DFT results

| Crystal | Symmetry | Case | Functional | Result |
|---|---|---|---|---|
| Nb2W2Se5Te3 | No. 156 | neutral Se vacancy (site 3 of 5), 36-site supercell | rev-vdW-DF2 | density of states within about 0.4 eV of the Fermi level 0.461 states/eV per atom |
| B2 MgSc | Pm-3m | Pb substituting for Mg, 1 in 16 | r2SCAN | lattice constant a 3.594 Å; mean distance from the doped site to its 8 nearest neighbours 3.138 Å; change in volume per atom -0.336 % |
| RbCuTe | No. 129 | biaxially strained by +1% in the (001) plane | PBE | lattice constant a 4.769 Å; lattice constant c 8.065 Å |
| Na2Zn2O3 | P21/c | neutral Zn vacancy, 28-atom cell, from the pure elements | r2SCAN | defect formation energy 5.2 eV |